{"formula": "C on O's site with added H near the interface of amorphous Al2O3 on bixbyite In2O3(001)", "case": "6.2 Å into the bixbyite In2O3 from interface 1", "xc": "TASK", "remark": "one site in one model; includes a wider rearrangement of the stack; the same calculation in HSE06 missed its lab check", "ε(+3/-1) relative to the valence band maximum of bixbyite In₂O₃ [eV]": 1.67}